Simulation summary

a shorted capacitor of tetragonal (P4mm) BaTiO3 (001) between RuO2-ended SrRuO3(001) electrodes, 17 cation planes thick, ending in BaO, at -2% biaxial strain, cubic perovskite SrRuO3 strained to fit the film, abrupt single-domain model, planes counted from the interface that the polarization points away from by r2SCAN+rVV10 (remark: not checked against measurements) => average cation Bader charge in cation layer 13 1.56 e, average cation Bader charge in cation layer 14 2.29 e, average cation Bader charge in cation layer 15 1.56 e, average cation Bader charge in cation layer 16 2.28 e, average cation Bader charge in cation layer 17 1.56 e